1. indium(I) selenide (In2Se) (P-3m1, trigonal), lattice fixed to that of In2Te: PET-OMAD-S (machine-learned potential) lowest optical phonon at the zone centre (negative if imaginary) 63.32 cm⁻¹